DFT results

| Formula | Symmetry | Method | Remark | Heat of formation [eV/atom] |
|---|---|---|---|---|
| CTe2 | No. 205 | rSCAN | doubtful: it includes the strain energy of another functional's geometry | 1.09 |
| RuRhNiAl3 | No. 99 | SevenNet-l3i5 (machine-learned potential) | - | -0.85 |
| Cd2PAt | I-42d | SCAN | - | -0.38 |
| ZrRuBr6 | No. 157 | rVV10 | - | -1.23 |
| LiSbF6 | Fm-3m | PET-MAD-S 1.6 (machine-learned potential) | - | -2.73 |
| Zr3PdAu5Al3 | No. 44 | GGA-PBEsol | - | -0.64 |
| KTlO2 | No. 164 | MS2 | - | -1.09 |
| ordered Cd0.5Hg0.5Sn0.5Ge0.5As2 | No. 82 | MS1 | - | -0.04 |
| MgHg3O4 | P-4m2 | r²SCAN | - | -0.88 |
| Pt2CuZn | No. 225 | BEEF-vdW | - | -0.37 |
| BaTaNO2 | No. 99 | HSE | - | -2.47 |
| Mg2Ge3 | Pnnm | r²SCAN | - | 0.11 |
| ScCu3 | No. 194 | HSE | - | -0.15 |
| CoGeSTe | No. 8 | HSE | - | 0.01 |
| K5PS | P4/mmm | BEEF-vdW | - | -0.59 |
| BaPb3S4 | No. 65 | PET-OMAD-S (machine-learned potential) | - | -0.93 |